Computed values

Formula & Case & Theory & Remark & Energy of the transition state relative to the gas-phase reactant [eV] \\
\hline
reaction Rh(C2H4)2(acac)* → Rh(CH3C(O)CHC(CH2)O)(C2H4)2* + H* on Rh(111) precovered with 10.2 H per nm² & 1.57 nm² cell, acac: acetylacetonate & RPBE//rev-vdW-DF2 & any barrier to entering the layer is left out & 1.46 \\
reaction MoCp(CO)2(NO)* → Mo(CO)2(NO)* + (Cp)* on Mo(110) precovered with 9.1 CO per nm² & 1.75 nm² surface supercell & rev-vdW-DF2 & this method missed its lab check on clean surfaces' barriers; a lower path may have been missed; any barrier to entering the layer is left out; only an estimate, as no saddle converged & -0.35 \\
reaction Ru(chd)(CO)3* → Ru(chd)(CO)2* + CO* on Ru(10-15) precovered with 5.9 NH per nm² & 1.69 nm² cell, chd: 1,3-cyclohexadiene & rev-vdW-DF2 & this method missed its lab check on clean surfaces' barriers; the layer rearranges into a higher form than its reference, and a lower one may exist; the search may have missed a lower arrangement of the layer & -2.53 \\
H$_2$O$_2$* → OOH* + H* on Ir(111) precovered with 2.9 PF$_3$/nm² & 1.03 nm² surface supercell & rev-vdW-DF2 & this method missed its lab check on clean surfaces' barriers; any barrier to entering the layer is left out; a reactant or product has no intact minimum; further bonds break past the saddle & -0.06 \\
the reaction Co(CH2CHCH2)(CO)3* → Co(CO)3* + CH2CHCH2* on Si-terminated CoSi2(111) precovered with 8.1 H per nm² & 1.49 nm² cell & RPBE//rev-vdW-DF2 & the layer has a lower arrangement that the search missed; a lower path may have been missed; any barrier to entering the layer is left out & 0.72 \\